(11-20) In4AlAs3Sb2 surface (space group R3m), film 6.5 angstroms in thickness by r2SCAN => electron affinity 4.48 eV
Zr2CoSi2 (space group C2/m), (010) surface, 7.7 Å film by r²SCAN+rVV10 => mean density of states in a window of roughly ±0.2 eV centred on EF 0.848 states/eV per atom
AlOCl (aluminium oxychloride), 2D form by HISS => electron affinity 3.06 eV
U3FePt2Ga3 (space group P-6) by r2SCAN (remark: doubtful) => enthalpy of formation -0.64 eV/atom